Simulation summary

CaK2Se2 (P-3m1, No. 164), +1.6% biaxial strain in the (10-10) plane
functional: PBEsol+D3(BJ)
average electron effective mass: 0.24 m0

beta-cristobalite-type GeO2 (I-42d, No. 122)
functional: GAM
bulk modulus B: 31 GPa
experimental value: GeO2 (rutile type, P42/mnm): bulk modulus = 250 GPa

KRb5Cu2Br4 (C2/m, No. 12)
functional: r²SCAN+SOC
V/N: 41.3 Å^3/atom

EuSi2 (I41/amd)
functional: DFT-r2SCAN
calculated band gap: 0.00 eV

Sn5C4O (R-3m, No. 166)
functional: DFT-PBEsol
formation energy per atom: 0.75 eV atom⁻¹

SrCaF4 (P4/mmm), -3% biaxial strain in the (001) plane
functional: DFT-HSE06
average electron effective mass: 0.59 m0

413 MAX phase Ti4AlN3, +2.4% biaxial strain in the (0001) plane
functional: DFT-PBEsol
lattice parameter along the a axis: 3.036 angstrom
cell length c: 22.94 angstrom
theoretical density: 4.723 g cm⁻³
average nearest-neighbor distance: 2.186 angstrom
minimum first-shell distance around N: 2.070 angstrom
longest N–neighbour distance in the first coordination sphere: 2.141 angstrom
experimental value: unstrained Ti4AlN3 (P63/mmc): density = 4.6 g/cm³ (ceramic); unstrained Ti4AlN3 (hexagonal, P63/mmc): a = 2.991, c = 23.4 Å

HfZrZn12In2 (I4/mmm, No. 139)
functional: DFT-r2SCAN
bulk modulus B: 85 GPa

Au3AgIn3Sb2 (C222_1, No. 20)
functional: SevenNet-0 (machine-learned potential)
formation energy per atom: -0.14 eV atom⁻¹

Ca4Ir2Rh2AlGa (C2)
functional: optPBE-vdW
DOS near EF (about ±0.2 eV): 0.411 states/eV per atom

Sb4S3 (R-3m, No. 166)
functional: r²SCAN+D3(BJ)
formation energy per atom: -0.19 eV atom⁻¹

MgIr2O6 (P4_2/mnm, No. 136)
functional: N12
DOS near EF (about ±0.4 eV): 0.524 states/eV per atom